Calculated properties

With DFT-r2SCAN, we obtain for WRh4Pt4 (I4/mmm) an E_f of -0.20 eV per atom. With LAK, we obtain for W2AlInO8 (Pmmm) (remark: doubtful: it includes the strain energy of another functional's geometry) a mixing energy relative to WAlO4 and WInO4 in the Pmmm structure of 31.33 meV atom⁻¹. With EV93, we obtain for Mg14YSc (P4/mmm) a D(E) averaged from about 0.4 eV below to about 0.4 eV above EF of 0.512 states/eV per atom. With PBEsol+DMFT, we obtain for Ru2Ni3AlSi4 (Cmmm) a calculated bandgap of 0.00 eV. Calculations on Mn2FeRuNi2Ga2 (P-4m2) with DFT-HSE06 (remark: doubtful) yield a V/N of 13.2 A^3/atom. Calculations on ZrSeTe (P2_1/m) with rVV10 yield an E_f of -1.07 eV per atom. With r2SCAN+rVV10+SOC, we obtain for the (100) surface plane of SrRhZn (P4/nmm) (4.5 Å film) a surface energy of 1.04 J m-2. Calculations on lithium orthoantimonate (P2/c) with DFT-HSE06 yield a minimum atomic pair distance r_min of 1.931 Å. With r2SCAN+rVV10, we obtain for PtPdNi2Si2 (P4mm) a D(E) averaged from about 0.4 eV below to about 0.4 eV above EF of 0.186 states/eV per atom. Calculations on the (101) surface of Zr4CoAg (P4/mcc) (6.2 Å film) with r2SCAN+rVV10 yield a calculated bandgap of 0.00 eV. With DFT-HSE06, we obtain for the (110) surface of HfTiMoCu (P4mm) (9.1 Å film) a work function Φ of 4.40 eV. With DFT-HSE06, we obtain for a thin (010)-oriented layer of BaSr2Ga2Si2 (about 12 Å thick (on the ordered crystal's own axes), with Ca for the outermost Ba) a D(E) averaged from about 0.2 eV below to about 0.2 eV above EF of 0.359 states/eV per atom. Calculations on Ca3SeTe2 (P-3m1) with rev-vdW-DF2 yield a me* of 0.34 mₑ. With r2SCAN+SOC, we obtain for a neutral P vacancy (site 1 of 2) in Y4P3Se (I4/mmm) (32-atom cell, from the pure elements) a defect formation energy of 4.24 eV. With r2SCAN+rVV10, we obtain for the (100) surface of ScNiSi3 (Cmmm) (3.8 Å film) a surface energy of 1.79 J m-2. With DFT-HSE06, we obtain for the neutral Mg self-interstitial in Mg14InSn (P4/mmm) (32-atom cell) a D(E) averaged from about 0.4 eV below to about 0.4 eV above EF of 0.351 states/eV per atom.